Simulation summary

We ran optB88-vdW//rev-vdW-DF2 on CH$_3$OH* → CH$_2$OH* + H* on Cp-precovered Mo(321) (2.4 Cp/nm²) (cell cross-section 1.67 nm^2) (remark: the same calculation in rev-vdW-DF2 missed its lab check on clean surfaces' barriers; the layer has a lower arrangement that the search missed) and found that its forward barrier E$_a$,fwd, referenced to the adsorbed reactant is 0.89 eV and its reverse activation energy relative to the separately adsorbed products is 1.14 eV.
We ran HSE06 ΔSCF on r2SCAN+rVV10 geometries on a C atom (in C8H24N4Zr; bonded to 3 H and N; one of 8 alike) of reacted Zr(NMe2)4 (split into C6H18ClN3Zr (with Cl from the slab, with no bond to the surface) and C2H6N (on Si)) on Cl/Si(100)-(2×1) (1 ML, one Cl per dimer atom) (θ = 0.85 nm⁻²) (remark: not checked against measurements; other products may be lower) and found that its core-electron binding-energy shift, C 1s, relative to C bonded to 3 H and N in Zr(NMe2)4 gas, averaged over 8 such sites is 0.09 eV.
When a gadolinium dopant on a germanium site in Ge₄Se₃S (P1̄) (chemically ordered alloy, 2i lattice site, coordination shell of 1 S and 2 Se with mean radius 2.53 Å) is calculated with r2SCAN+rVV10, the Q$_{Bader}$(Gd), q = +1 is 1.86 e.
We ran PBEsol ΔSCF on r2SCAN+rVV10 geometries on a C atom (in C8H13Pt; bonded to 3 C and Pt) of the adsorbed product of the step Pt(MeCp)Me3 → Pt(MeCp)Me2* + Me* on bare Cu(111) (coverage 1.14 per nm²) (remark: not checked against measurements; the product may have lower forms) and found that its core-level C 1s binding-energy shift (relative to C bonded to 3 C and Pt in gaseous Pt(MeCp)Me3, after adding the adsorbate-free surface's work function) is -0.71 eV.